Simulation summary

TiGeO2 in P-1; r²SCAN+U; crystallographic density D_x 4.42 g/cm^3; energy relative to competing phases 77 meV atom⁻¹; N(E_F) 0.04 per eV per atom